Compound  Symmetry  System  Method  Remark  Result
rhombohedral Cd2 In1 O6 Sb1  R3, No. 146  Li(Cd) (3-fold site), site fraction 1/6  mBEEF  doubtful: the moment doesn't fit the electron count, so bands are partly filled on this k-mesh  calculated largest energy gap near the Fermi level 1.617 eV; calculated energy gap between occupied and unoccupied states 0.000 eV
Bi1 Mg1 Zn1  -  Sb(Bi) in a sheet, site fraction 1/8  vdW-DF2  doubtful  WF 4.68 eV
trigonal C3 Nb4 V2(10-10) surface  P31m, No. 157  9.1 Å thick film  r2SCAN meta-GGA  -  electronic DOS in a window of about ±0.2 eV centered on the Fermi energy 0.600 states/eV per atom
rhombohedral As1 K1 Li2(11-20) surface  R-3m, No. 166  11.0 Å thick film  DFT (PBEsol)  -  E_surf 0.68 J m⁻²
tetragonal Pd5 Sc4 Y1(110) surface  P4/mmm, No. 123  9.4 Å thick film  HISS  -  calculated band gap E_g 0.00 eV
ordered W0.6Mo0.4S2  -  neutral V(S) (site 4 of 5) in a sheet, 30-atom cell, μ_i = μ_i(pure element)  r2SCAN meta-GGA  -  defect formation enthalpy ΔH_f 3.18 eV
TiAl7  Fm-3m  -  PBEsol+DMFT  -  long-time d-shell moment in the paramagnet (maximum over sites) 0.260 μB; max. instantaneous d moment 1.704 μB
tetragonal Ac1 O1 P1 Zn1  P4/nmm, No. 129  -  SevenNet-l3i5 (machine-learned potential)  -  compression modulus 98 GPa
tetragonal Cl5 Cs2 Ni1  I4mm, No. 107  -  WC  -  largest local spin magnetic moment μ_spin 0.690 μB
orthorhombic B1 Cu1 S1 Se1  I212121, No. 24  As(S), site fraction 1/8  HISS  -  calculated largest energy gap near the Fermi level 1.517 eV; calculated energy gap between occupied and unoccupied states 1.181 eV; net spin magnetic moment per cell 1 μB; largest local spin magnetic moment μ_spin 0.212 μB
Ni2Al5  -  (001) film, about 10 Å thick, with Ti for the outermost Al  DFT (PBEsol)  -  electronic DOS in a window of about ±0.2 eV centered on the Fermi energy 0.602 states/eV per atom
orthorhombic Ag2 As1 Bi3 Cu2 Sr4  Imm2, No. 44  -  r2SCAN meta-GGA  -  density 6.926 g/cm3; average nearest-neighbour interatomic distance 2.883 Å; lattice parameter along the a axis 4.703 Å; unit-cell parameter b 17.42 Å; lattice constant c 8.166 Å; average distance from As to its 3 nearest neighbors 2.595 Å
orthorhombic ordered In0.8Al0.2As0.4Sb0.6  Imm2, No. 44  -  DFT (PBEsol)  -  modulus of rigidity (Hill average) 23.75 GPa; E_VRH 61.40 GPa; Hill-averaged Poisson ratio 0.292; calculated Vickers hardness (empirical relation) 3.587 GPa; longitudinal wave velocity of the polycrystalline aggregate 3.874 km s⁻¹; speed of sound (shear waves, polycrystal) 2.098 km s⁻¹
monoclinic Ag1 Br3 Mn1(110) surface  C2/m, No. 12  11.5 Å thick film  r2SCAN+rVV10  doubtful: the result may have an error that comes from the set-up or the analysis  largest local spin magnetic moment μ_spin 4.621 μB
Y2SnC  P63/mmc  (11-20) surface, 5.4 Å film  DFT (PBEsol)  -  WF 2.87 eV
cubic Ca3 Se4 Sn1  Pm-3m, No. 221  -  PET-MAD-S 1.6 (machine-learned potential)  -  compression modulus 54 GPa
F1 Ga1 S1  -  Cd(Ga) in a sheet, site fraction 1/12  HSE06 hybrid DFT  -  calculated largest energy gap near the Fermi level 4.123 eV; net spin magnetic moment per cell 1 μB; largest local spin magnetic moment μ_spin 0.217 μB
orthorhombic Ge1 Si2  Fmmm, No. 69  neutral V(Ge) (next to 2 Ge and 2 Si), supercell of 60 atoms, under silicon-rich conditions  DFT-LDA  doubtful: it includes the strain energy of another functional's geometry  defect formation enthalpy ΔH_f 2.97 eV
orthorhombic Hf1 Pd2 Pt1  Cmcm, No. 63  -  DFT (PBEsol)  -  formation energy from the elements -0.95 eV/atom
rhombohedral Fe7 Zr6(10-11) surface  R-3m, No. 166  4.2 Å thick film  PBEsol+SOC  -  E_surf 2.38 J m⁻²
rhombohedral Ag8 Cu1  R-3, No. 148  -  PET-MAD-S 1.6 (machine-learned potential)  -  compression modulus 90 GPa
rhombohedral Rh1 Sr2 Zn1  R3m, No. 160  -  HSE06 hybrid DFT  -  electronic DOS in a window of about ±0.2 eV centered on the Fermi energy 0.627 states/eV per atom; average v_F 5.218 10⁵ m/s
Au4 Bi1 Pd4  -  (100) surface slab, ≈9-Å-thick layer, indices in the ordered crystal's lattice basis  DFT (PBEsol)  -  electronic DOS in a window of about ±0.2 eV centered on the Fermi energy 0.532 states/eV per atom
Ba3CaTeSe3  Amm2  -  r2SCAN meta-GGA  -  V/N 35.8 Å³/atom